a mean-field microkinetic model on RPBE//rev-vdW-DF2 (worse than guessing on published processes) gives thermal ALD of molybdenum on Mo(110) (precursor MoHCp(CO)3, first co-reactant NH3, second co-reactant H2) (doses: 10 Pa for 2 s then 100 Pa for 10 s then 100 Pa for 10 s, with 5 s purges) (remark: this model missed its lab check; the model has no sink for the precursor's carbon, so any that stays limits growth; no growth of Mo, with solid C favoured; that may be false, as this functional puts deposition too far uphill) a net Mo GPC at 200 °C of 0.035 atoms/nm².